Simulation summary

DFT-LDA predicts that C40 VSi2 has a near-Fermi-level density of states (DOS, window half-width ≈ 0.2 eV) of 0.583 states/eV per atom.

optPBE-vdW gives tetragonal Zr2Nb(001) surface (space group No. 129) (d_slab = 11.3 Å) a near-Fermi-level density of states (DOS, window half-width ≈ 0.2 eV) of 1.625 states/eV per atom.

HISS gives monoclinic Pd2Au2Ag3(001) surface (space group No. 12) (d_slab = 12.5 Å) a near-Fermi-level density of states (DOS, window half-width ≈ 0.2 eV) of 0.200 states/eV per atom.

HSE06 hybrid DFT predicts that orthorhombic Fe3B(010) surface (space group No. 62) (d_slab = 13.0 Å) has a near-Fermi-level density of states (DOS, window half-width ≈ 0.2 eV) of 0.237 states/eV per atom, a spin polarization near EF of -23.30 % and a largest local magnetic moment (spin contribution) of 2.982 μB.

HISS predicts that a (100) film of SrPdAl3 (roughly 13 Å in thickness, outermost Al sites occupied by Mg) has a near-Fermi-level density of states (DOS, window half-width ≈ 0.2 eV) of 0.364 states/eV per atom.

HSE06 hybrid DFT gives the (110) surface of BaSrPdAg (space group F-43m) (16.2 Å film) a near-Fermi-level density of states (DOS, window half-width ≈ 0.2 eV) of 0.589 states/eV per atom.

DFT (PBEsol) gives oP10-FeB4(010) surface (d_slab = 7.9 Å) a near-Fermi-level density of states (DOS, window half-width ≈ 0.2 eV) of 0.336 states/eV per atom, a spin polarization near EF of -15.49 % and a largest local magnetic moment (spin contribution) of 0.449 μB.

HISS gives a (100) film of Ni3Ge (roughly 9 Å in thickness, outermost Ni sites occupied by Cu) (remark: doubtful) a near-Fermi-level density of states (DOS, window half-width ≈ 0.2 eV) of 0.365 states/eV per atom.

BEEF-vdW predicts that monoclinic Fe7Ga3 (space group No. 12) has a near-Fermi-level density of states (DOS, window half-width ≈ 0.2 eV) of 0.537 states/eV per atom, a spin polarization near EF of -42.45 % and a largest local magnetic moment (spin contribution) of 2.389 μB.

TM gives tetragonal MoAl4(100) surface (space group No. 87) (d_slab = 13.1 Å) a near-Fermi-level density of states (DOS, window half-width ≈ 0.2 eV) of 0.508 states/eV per atom.

r2SCAN meta-GGA gives a (110) film of LiNi2Si (roughly 10 Å in thickness, outermost Li sites occupied by Mg) (remark: doubtful) a near-Fermi-level density of states (DOS, window half-width ≈ 0.2 eV) of 0.546 states/eV per atom.

DFT (PBEsol) predicts that cubic BaSrMgIn (space group No. 216) has a near-Fermi-level density of states (DOS, window half-width ≈ 0.2 eV) of 0.859 states/eV per atom, a mean Fermi speed of 3.648 10⁵ m/s, a Hill shear modulus of 14.79 GPa, a Young's modulus E in the Hill approximation of 36.86 GPa, a second-order elastic constant C11 of 33.39 GPa and a second-order elastic constant C12 of 19.58 GPa.

DFT (PBEsol) predicts that cubic BaBi3 (space group No. 221) has a near-Fermi-level density of states (DOS, window half-width ≈ 0.2 eV) of 0.575 states/eV per atom.

SOGGA predicts that a (110) film of WNi2 (~11 Å thick ({111} of the parent cubic lattice)) has a near-Fermi-level density of states (DOS, window half-width ≈ 0.2 eV) of 0.729 states/eV per atom.

DFT (PBEsol) predicts that tetragonal NbPt2(110) surface (space group No. 139) (d_slab = 7.2 Å) has a near-Fermi-level density of states (DOS, window half-width ≈ 0.2 eV) of 0.622 states/eV per atom.

DFT (PBEsol) gives a (110) film of La3RhAu (about 12 Å thick (on the ordered crystal's own axes), with Y for the outermost La) a near-Fermi-level density of states (DOS, window half-width ≈ 0.2 eV) of 1.081 states/eV per atom.

HISS gives a (100) film of Ca2AlF8 (slab thickness of about 13 Å, indexed in the ordered cell, Ca atoms nearest the surface replaced with Mg) a near-Fermi-level density of states (DOS, window half-width ≈ 0.2 eV) of 0.443 states/eV per atom.

TASK gives tetragonal NbGeAs (space group No. 129) a near-Fermi-level density of states (DOS, window half-width ≈ 0.2 eV) of 0.262 states/eV per atom.

r2SCAN meta-GGA gives tetragonal PuTe2(100) surface (space group No. 129) (d_slab = 10.9 Å) a near-Fermi-level density of states (DOS, window half-width ≈ 0.2 eV) of 0.592 states/eV per atom, a spin polarization near EF of 92.40 % and a largest local magnetic moment (spin contribution) of 5.053 μB.

r2SCAN meta-GGA predicts that a (0001) film of Rh2In3 (≈11-Å-thick layer) has a near-Fermi-level density of states (DOS, window half-width ≈ 0.2 eV) of 0.513 states/eV per atom.

HSE06 hybrid DFT predicts that L12 TaIr3 (space group No. 221) has a near-Fermi-level density of states (DOS, window half-width ≈ 0.2 eV) of 0.217 states/eV per atom and a mean Fermi speed of 8.348 10⁵ m/s.

DFT-LDA gives monoclinic Ba2Pt2In(100) surface (space group No. 15) (d_slab = 10.1 Å) a near-Fermi-level density of states (DOS, window half-width ≈ 0.2 eV) of 0.539 states/eV per atom.

OFR2 gives a (001) film of ZrTi3Nb3 (about 15 Å thick (on the ordered crystal's own axes), with Ta for the outermost Zr) a near-Fermi-level density of states (DOS, window half-width ≈ 0.2 eV) of 1.398 states/eV per atom.

DFT (PBEsol) gives the (001) surface of Ti4O5 (space group I4/m) (8.3 Å film) a near-Fermi-level density of states (DOS, window half-width ≈ 0.2 eV) of 0.451 states/eV per atom.